Simulation summary

Ti4In3 (P6/mmm); r2SCAN; N(E) within ~0.2 eV of EF: 0.496 states/eV per atom
CaAgPtGe2 (I-4m2); MS-PBEl; N(E) within ~0.2 eV of EF: 0.434 states/eV per atom
TlSbTeO6 (P312); r2SCAN (remark: without LO-TO splitting); highest Γ-point phonon frequency: 676 1/cm
Ga4Al3PAs6 (R3m), -1.5% uniaxial strain along [0001]; SevenNet-0 (machine-learned potential) (remark: without LO-TO splitting); highest Γ-point phonon frequency: 357 1/cm
In2SeS (P3m1); rev-vdW-DF2 (remark: without LO-TO splitting); highest Γ-point phonon frequency: 270 1/cm
La2Fe2O3S2 (I4/mmm); r2SCAN+rVV10; total magnetic moment per atom: 0.89 μ_B/atom
BaIr (R-3m); r2SCAN+SOC (remark: doubtful); total magnetic moment per atom: 0.20 μ_B/atom
TiIrRuSn (I-4m2); HSE06 (remark: without LO-TO splitting); highest Γ-point phonon frequency: 254 1/cm
Ba2N (P4/nmm); WC; N(E) within ~0.2 eV of EF: 0.571 states/eV per atom
YAlAs2 (P3m1); r2SCAN; average volume per atom: 28.2 Å3/atom
In2AlAs2Sb (I-4m2), external pressure of 1.5 GPa; r2SCAN0; calculated min. direct gap: 1.747 eV
MgCdSTe (Pmm2), -4.5% (001) biaxial strain, out-of-plane dimension fixed; PET-MAD-S 1.6+D3(BJ) (machine-learned potential); strain energy: 40.50 meV per atom; average in-plane stress (tensile positive): -5.620 GPa